Computed values

compound	space group	theory	ΔH_mix relative to BaCaAu2Sb2 (P-3m1) and BaCaAu2Bi2 (P-3m1) [meV per atom]
Ba2Ca2Au4BiSb3	No. 8	PBEsol	1.011